Computed values

r²SCAN predicts that Pd₅Se₂ (C2/c, no. 15) has a bulk modulus B of 128 GPa.